With DFT-r2SCAN, we obtain for Ge on Si's site next to a vacancy of Si in α-quartz SiO2 in P3221 (in its lowest form at each charge) (remark: depends on the cell's size; not checked against measurements) a relaxation volume (charge 0) of -2.9 Å³, a slope of the formation energy with tensile biaxial strain in the (001) plane (charge 0) of -100 meV/%, a slope of the formation energy with tensile strain under uniaxial stress along [100] (charge 0, minimum over orientations) of -89 meV/% and a slope of the formation energy with tensile strain under uniaxial stress along [100] (charge 0, maximum over orientations) of 29 meV/%.
Calculations on the Si–Nb complex (Si_Hf–Nb_Hf) in baddeleyite-type HfO2 (total magnetic moment 0 μB for q = +1 and 1 μB for q = 0) with DFT-HSE06 yield a transition level above valence band (+1/0) of 4.07 eV and a transition level below conduction band (+1/0) of 1.65 eV.